Simulation summary

Within PBEsol on HSE06 geometries, Si on Hf's site next to interstitial Cu in monoclinic HfO2 (P21/c) (charge 0, spin 1/2, about C1 symmetry, nucleus: Hf with 7 O at 2.04 to 2.24 Å, 5.13 Å from the atom with the most spin) (remark: hardly checked against measurements for such a metal; the isotropic part lacks core polarization) is found to have an isotropic ¹⁷⁷Hf hyperfine coupling a of 6.96 MHz and an axial ¹⁷⁷Hf hyperfine coupling b (A∥ = a + 2b) of 0.63 MHz.